Calculated properties

At the r²SCAN+rVV10 level, PtLi3NaO4 (#8) shows a mixing enthalpy with respect to I4/m Li4PtO4 and I4/m Na4PtO4 of 38.00 meV atom⁻¹.